Compound  Functional  Remark  Energy of substitutional Y relative to the lowest-energy Y configuration there [eV]  Energy of the Y_Rh–V_Rh pair relative to the most stable Y state there [eV]
diffusion of Y along the Σ11 (113)[1-10] symmetric tilt GB in fcc Rh  PBEsol  the same calculation in r2SCAN missed its lab check  0.00  0.03